Al3Hf2Ti2 [#65], substitutional Zr on the Hf site, site fraction 1/8
functional: GAM
remark: doubtful: it includes the strain energy of another functional's geometry
energy of substitution: -0.04 eV

Be2Hf(11-20) [#191], t_film = 11.3 Å
functional: MS0
work function Φ: 4.32 eV

MnB4 (manganese tetraboride), (010) surface slab, about 11 Å thick, with carbon in place of the outermost boron
functional: DFT-r2SCAN
remark: doubtful
total magnetic moment per atom: 0.21 μ_B/atom

double perovskite CrNbO6Sr2
functional: DFT-HSE06
remark: not the ground state
total magnetic moment per atom: 0.30 μ_B/atom

NiPSc(001) [#62], t_film = 14.0 Å
functional: DFT-PBEsol
density of states within about 0.2 eV of the Fermi energy: 0.454 states/eV per atom

Ga4HfV2 [#139], neutral vanadium antisite on the Hf site, 28 atoms per supercell
functional: DFT-PBEsol
density of states within about 0.4 eV of the Fermi energy: 0.531 states/eV per atom
spin polarization near the Fermi level: 4.04 %
total spin moment per cell: 0.643 Bohr magnetons
maximum local spin moment: 0.894 Bohr magnetons

B2Ba2CaS6(100) [#12], t_film = 5.0 Å
functional: MS-PBEl
IP: 4.24 eV

Zr6FeSb2 [P31m], Ta substituting for Zr (14-fold site), 1 in 18
functional: DFT-r2SCAN
lattice parameter a: 7.784 angstrom
unit cell dimension c: 3.612 angstrom
doped-site bond distance d_avg, averaged over the 2 nearest neighbours: 2.451 angstrom
relative change in mean atomic volume: -0.921 %